Calculated properties

r2SCAN shifted to the HSE06 gap run on Cs2TmLuO4 (P-3m1) (remark: 4f levels left out) finished: direct-transition absorption onset at α = 1 × 10⁴ cm⁻¹ = 4.46 eV, calculated offset of the absorption onset above the band gap = 0.41 eV, direct-transition absorption onset at α = 10 × 10⁴ cm⁻¹ = 5.75 eV, coefficient of direct absorption for 589 nm light = 0.00 per μm, ideal solar cell efficiency for a 0.5 μm thick absorber with direct absorption only = 0.0 %
r2SCAN shifted to the HSE06 gap + spin-orbit coupling run on AgBiSF2 (Cmcm, orthorhombic) finished: direct-transition absorption onset at α = 1 × 10⁴ cm⁻¹ = 3.40 eV, calculated offset of the absorption onset above the band gap = 0.52 eV, direct-transition absorption onset at α = 10 × 10⁴ cm⁻¹ = 3.61 eV, coefficient of direct absorption for 589 nm light = 0.00 per μm, ideal solar cell efficiency for a 0.5 μm thick absorber with direct absorption only = 1.4 %
r2SCAN+rVV10 shifted to the HSE06 gap run on C8H16Cl2O2Pt (C2/c, monoclinic) finished: direct-transition absorption onset at α = 1 × 10⁴ cm⁻¹ = 4.38 eV, calculated offset of the absorption onset above the band gap = 0.04 eV, direct-transition absorption onset at α = 10 × 10⁴ cm⁻¹ = 4.62 eV, coefficient of direct absorption for 589 nm light = 0.00 per μm, ideal solar cell efficiency for a 0.5 μm thick absorber with direct absorption only = 0.0 %
r2SCAN shifted to the HSE06 gap run on LiYP4O12 (C2/c, monoclinic) finished: direct-transition absorption onset at α = 1 × 10⁴ cm⁻¹ = 8.49 eV, calculated offset of the absorption onset above the band gap = 0.36 eV, direct-transition absorption onset at α = 10 × 10⁴ cm⁻¹ = 8.78 eV, coefficient of direct absorption for 589 nm light = 0.00 per μm, ideal solar cell efficiency for a 0.5 μm thick absorber with direct absorption only = 0.0 %
r2SCAN shifted to the HSE06 gap run on MgHfO3 (Pnma, orthorhombic) finished: direct-transition absorption onset at α = 1 × 10⁴ cm⁻¹ = 6.18 eV, calculated offset of the absorption onset above the band gap = 0.09 eV, direct-transition absorption onset at α = 10 × 10⁴ cm⁻¹ = 6.50 eV, coefficient of direct absorption for 589 nm light = 0.00 per μm, ideal solar cell efficiency for a 0.5 μm thick absorber with direct absorption only = 0.0 %
r2SCAN shifted to the HSE06 gap run on K2MnH9 (P-62m, hexagonal) finished: direct-transition absorption onset at α = 1 × 10⁴ cm⁻¹ = 5.63 eV, calculated offset of the absorption onset above the band gap = 0.28 eV, direct-transition absorption onset at α = 10 × 10⁴ cm⁻¹ = 5.77 eV, coefficient of direct absorption for 589 nm light = 0.00 per μm, ideal solar cell efficiency for a 0.5 μm thick absorber with direct absorption only = 0.0 %
r2SCAN+U shifted to the HSE06 gap run on Rb3Ni2PaO6 (C2/m, monoclinic) finished: direct-transition absorption onset at α = 1 × 10⁴ cm⁻¹ = 4.90 eV, calculated offset of the absorption onset above the band gap = 0.26 eV, direct-transition absorption onset at α = 10 × 10⁴ cm⁻¹ = 5.61 eV, coefficient of direct absorption for 589 nm light = 0.00 per μm, ideal solar cell efficiency for a 0.5 μm thick absorber with direct absorption only = 0.0 %
r2SCAN shifted to the HSE06 gap run on SnO(SeO3) (Ima2) finished: direct-transition absorption onset at α = 1 × 10⁴ cm⁻¹ = 5.06 eV, calculated offset of the absorption onset above the band gap = 1.32 eV, direct-transition absorption onset at α = 10 × 10⁴ cm⁻¹ = 5.35 eV, coefficient of direct absorption for 589 nm light = 0.00 per μm, ideal solar cell efficiency for a 0.5 μm thick absorber with direct absorption only = 0.0 %
r2SCAN shifted to the HSE06 gap run on AgCdVO4 (Pnma, orthorhombic) finished: direct-transition absorption onset at α = 1 × 10⁴ cm⁻¹ = 3.92 eV, calculated offset of the absorption onset above the band gap = 0.39 eV, direct-transition absorption onset at α = 10 × 10⁴ cm⁻¹ = 4.04 eV, coefficient of direct absorption for 589 nm light = 0.00 per μm, ideal solar cell efficiency for a 0.5 μm thick absorber with direct absorption only = 0.1 %
r2SCAN shifted to the HSE06 gap run on maricite-type AgMgVO4 finished: direct-transition absorption onset at α = 1 × 10⁴ cm⁻¹ = 3.97 eV, calculated offset of the absorption onset above the band gap = 0.15 eV, direct-transition absorption onset at α = 10 × 10⁴ cm⁻¹ = 4.11 eV, coefficient of direct absorption for 589 nm light = 0.00 per μm, ideal solar cell efficiency for a 0.5 μm thick absorber with direct absorption only = 0.0 %
r2SCAN+rVV10 shifted to the HSE06 gap run on Li2TlTmCl6 (R-3, rhombohedral) (remark: 4f levels left out) finished: direct-transition absorption onset at α = 1 × 10⁴ cm⁻¹ = 5.87 eV, calculated offset of the absorption onset above the band gap = 0.28 eV, direct-transition absorption onset at α = 10 × 10⁴ cm⁻¹ = 6.00 eV, coefficient of direct absorption for 589 nm light = 0.00 per μm, ideal solar cell efficiency for a 0.5 μm thick absorber with direct absorption only = 0.0 %
r2SCAN+rVV10 shifted to the HSE06 gap run on C11H20N2O (P21, monoclinic) finished: direct-transition absorption onset at α = 1 × 10⁴ cm⁻¹ = 6.00 eV, calculated offset of the absorption onset above the band gap = 0.01 eV, direct-transition absorption onset at α = 10 × 10⁴ cm⁻¹ = 6.16 eV, coefficient of direct absorption for 589 nm light = 0.00 per μm, ideal solar cell efficiency for a 0.5 μm thick absorber with direct absorption only = 0.0 %
r2SCAN shifted to the HSE06 gap run on AgNb3O8 (Cm, monoclinic) finished: direct-transition absorption onset at α = 1 × 10⁴ cm⁻¹ = 3.71 eV, calculated offset of the absorption onset above the band gap = 0.50 eV, direct-transition absorption onset at α = 10 × 10⁴ cm⁻¹ = 4.45 eV, coefficient of direct absorption for 589 nm light = 0.00 per μm, ideal solar cell efficiency for a 0.5 μm thick absorber with direct absorption only = 0.7 %
r2SCAN shifted to the HSE06 gap + spin-orbit coupling run on CsPb3Cl7 (C2/m, monoclinic) finished: direct-transition absorption onset at α = 1 × 10⁴ cm⁻¹ = 3.59 eV, calculated offset of the absorption onset above the band gap = 0.12 eV, direct-transition absorption onset at α = 10 × 10⁴ cm⁻¹ = 3.72 eV, coefficient of direct absorption for 589 nm light = 0.00 per μm, ideal solar cell efficiency for a 0.5 μm thick absorber with direct absorption only = 0.9 %
r2SCAN+rVV10 shifted to the HSE06 gap run on Cs2HgGeS4 (C2, monoclinic) finished: direct-transition absorption onset at α = 1 × 10⁴ cm⁻¹ = 3.26 eV, calculated offset of the absorption onset above the band gap = 0.12 eV, direct-transition absorption onset at α = 10 × 10⁴ cm⁻¹ = 3.67 eV, coefficient of direct absorption for 589 nm light = 0.00 per μm, ideal solar cell efficiency for a 0.5 μm thick absorber with direct absorption only = 2.4 %
r2SCAN+rVV10 shifted to the HSE06 gap run on RbBrCl3 (P1, triclinic) finished: direct-transition absorption onset at α = 1 × 10⁴ cm⁻¹ = 3.74 eV, calculated offset of the absorption onset above the band gap = 0.21 eV, direct-transition absorption onset at α = 10 × 10⁴ cm⁻¹ = 3.84 eV, coefficient of direct absorption for 589 nm light = 0.00 per μm, ideal solar cell efficiency for a 0.5 μm thick absorber with direct absorption only = 0.5 %
r2SCAN+U shifted to the HSE06 gap run on NaNi2(SeO4)2(OH)·H2O (Cm, monoclinic) finished: direct-transition absorption onset at α = 1 × 10⁴ cm⁻¹ = 5.35 eV, calculated offset of the absorption onset above the band gap = 0.66 eV, direct-transition absorption onset at α = 10 × 10⁴ cm⁻¹ = 6.15 eV, coefficient of direct absorption for 589 nm light = 0.00 per μm, ideal solar cell efficiency for a 0.5 μm thick absorber with direct absorption only = 0.0 %
r2SCAN+rVV10 shifted to the HSE06 gap run on C15H12BrClN2O3 (Cc, monoclinic) finished: direct-transition absorption onset at α = 1 × 10⁴ cm⁻¹ = 3.27 eV, calculated offset of the absorption onset above the band gap = 0.00 eV, direct-transition absorption onset at α = 10 × 10⁴ cm⁻¹ = 3.29 eV, coefficient of direct absorption for 589 nm light = 0.00 per μm, ideal solar cell efficiency for a 0.5 μm thick absorber with direct absorption only = 2.5 %
r2SCAN shifted to the HSE06 gap run on CsNp(SO4)2 (P21/c, monoclinic) finished: direct-transition absorption onset at α = 1 × 10⁴ cm⁻¹ = 4.25 eV, calculated offset of the absorption onset above the band gap = 0.15 eV, direct-transition absorption onset at α = 10 × 10⁴ cm⁻¹ = 6.22 eV, coefficient of direct absorption for 589 nm light = 0.00 per μm, ideal solar cell efficiency for a 0.5 μm thick absorber with direct absorption only = 0.0 %
r2SCAN+rVV10 shifted to the HSE06 gap run on C17H15N5O2 (P1, triclinic) finished: direct-transition absorption onset at α = 1 × 10⁴ cm⁻¹ = 2.89 eV, calculated offset of the absorption onset above the band gap = 0.06 eV, direct-transition absorption onset at α = 10 × 10⁴ cm⁻¹ = 3.18 eV, coefficient of direct absorption for 589 nm light = 0.00 per μm, ideal solar cell efficiency for a 0.5 μm thick absorber with direct absorption only = 4.1 %
r2SCAN+rVV10 shifted to the HSE06 gap run on CeI2F (P63/mmc, hexagonal) finished: direct-transition absorption onset at α = 1 × 10⁴ cm⁻¹ = 3.57 eV, calculated offset of the absorption onset above the band gap = 0.00 eV, direct-transition absorption onset at α = 10 × 10⁴ cm⁻¹ = 5.42 eV, coefficient of direct absorption for 589 nm light = 0.00 per μm, ideal solar cell efficiency for a 0.5 μm thick absorber with direct absorption only = 0.5 %
r2SCAN shifted to the HSE06 gap run on K2Cd3F8 (C2/m) finished: direct-transition absorption onset at α = 1 × 10⁴ cm⁻¹ = 6.50 eV, calculated offset of the absorption onset above the band gap = 0.67 eV, direct-transition absorption onset at α = 10 × 10⁴ cm⁻¹ = 7.25 eV, coefficient of direct absorption for 589 nm light = 0.00 per μm, ideal solar cell efficiency for a 0.5 μm thick absorber with direct absorption only = 0.0 %
r2SCAN+U+rVV10 shifted to the HSE06 gap run on Cs2MnCl2F2 (I4/mmm, tetragonal) finished: direct-transition absorption onset at α = 1 × 10⁴ cm⁻¹ = 6.18 eV, calculated offset of the absorption onset above the band gap = 0.39 eV, direct-transition absorption onset at α = 10 × 10⁴ cm⁻¹ = 6.81 eV, coefficient of direct absorption for 589 nm light = 0.00 per μm, ideal solar cell efficiency for a 0.5 μm thick absorber with direct absorption only = 0.0 %
r2SCAN shifted to the HSE06 gap run on K4Mo5O15(SeO3)2·2H2O (C2, monoclinic) finished: direct-transition absorption onset at α = 1 × 10⁴ cm⁻¹ = 4.20 eV, calculated offset of the absorption onset above the band gap = 0.05 eV, direct-transition absorption onset at α = 10 × 10⁴ cm⁻¹ = 4.94 eV, coefficient of direct absorption for 589 nm light = 0.00 per μm, ideal solar cell efficiency for a 0.5 μm thick absorber with direct absorption only = 0.0 %
r2SCAN+rVV10 shifted to the HSE06 gap run on C16H21NO2 (P21) finished: direct-transition absorption onset at α = 1 × 10⁴ cm⁻¹ = 5.00 eV, calculated offset of the absorption onset above the band gap = 0.12 eV, direct-transition absorption onset at α = 10 × 10⁴ cm⁻¹ = 5.77 eV, coefficient of direct absorption for 589 nm light = 0.00 per μm, ideal solar cell efficiency for a 0.5 μm thick absorber with direct absorption only = 0.0 %
r2SCAN shifted to the HSE06 gap run on LuVO4 (Cmcm, orthorhombic) finished: direct-transition absorption onset at α = 1 × 10⁴ cm⁻¹ = 4.89 eV, calculated offset of the absorption onset above the band gap = 0.03 eV, direct-transition absorption onset at α = 10 × 10⁴ cm⁻¹ = 5.34 eV, coefficient of direct absorption for 589 nm light = 0.00 per μm, ideal solar cell efficiency for a 0.5 μm thick absorber with direct absorption only = 0.0 %
r2SCAN+rVV10 shifted to the HSE06 gap run on C13H11BrF3NO4 (P-1, triclinic) finished: direct-transition absorption onset at α = 1 × 10⁴ cm⁻¹ = 4.31 eV, calculated offset of the absorption onset above the band gap = 0.00 eV, direct-transition absorption onset at α = 10 × 10⁴ cm⁻¹ = 4.35 eV, coefficient of direct absorption for 589 nm light = 0.00 per μm, ideal solar cell efficiency for a 0.5 μm thick absorber with direct absorption only = 0.0 %
r2SCAN+rVV10 shifted to the HSE06 gap run on C4H7NO4 (P21, monoclinic) finished: direct-transition absorption onset at α = 1 × 10⁴ cm⁻¹ = 6.48 eV, calculated offset of the absorption onset above the band gap = 0.25 eV, direct-transition absorption onset at α = 10 × 10⁴ cm⁻¹ = 7.01 eV, coefficient of direct absorption for 589 nm light = 0.00 per μm, ideal solar cell efficiency for a 0.5 μm thick absorber with direct absorption only = 0.0 %
r2SCAN+rVV10 shifted to the HSE06 gap run on Ag2Ge3Br8 (C2/m, monoclinic) finished: direct-transition absorption onset at α = 1 × 10⁴ cm⁻¹ = 3.00 eV, calculated offset of the absorption onset above the band gap = 0.23 eV, direct-transition absorption onset at α = 10 × 10⁴ cm⁻¹ = 3.25 eV, coefficient of direct absorption for 589 nm light = 0.00 per μm, ideal solar cell efficiency for a 0.5 μm thick absorber with direct absorption only = 4.1 %
r2SCAN shifted to the HSE06 gap run on K3LiRhO4 (C2/c, monoclinic) finished: direct-transition absorption onset at α = 1 × 10⁴ cm⁻¹ = 2.86 eV, calculated offset of the absorption onset above the band gap = 0.08 eV, direct-transition absorption onset at α = 10 × 10⁴ cm⁻¹ = 3.08 eV, coefficient of direct absorption for 589 nm light = 0.00 per μm, ideal solar cell efficiency for a 0.5 μm thick absorber with direct absorption only = 5.0 %
r2SCAN shifted to the HSE06 gap run on K2GePoO6 (R3, rhombohedral) finished: direct-transition absorption onset at α = 1 × 10⁴ cm⁻¹ = 3.19 eV, calculated offset of the absorption onset above the band gap = 0.28 eV, direct-transition absorption onset at α = 10 × 10⁴ cm⁻¹ = 3.54 eV, coefficient of direct absorption for 589 nm light = 0.00 per μm, ideal solar cell efficiency for a 0.5 μm thick absorber with direct absorption only = 3.0 %
r2SCAN+rVV10 shifted to the HSE06 gap run on TlYSnBr6 (P-31c, trigonal) finished: direct-transition absorption onset at α = 1 × 10⁴ cm⁻¹ = 3.91 eV, calculated offset of the absorption onset above the band gap = 0.08 eV, direct-transition absorption onset at α = 10 × 10⁴ cm⁻¹ = 4.15 eV, coefficient of direct absorption for 589 nm light = 0.00 per μm, ideal solar cell efficiency for a 0.5 μm thick absorber with direct absorption only = 0.1 %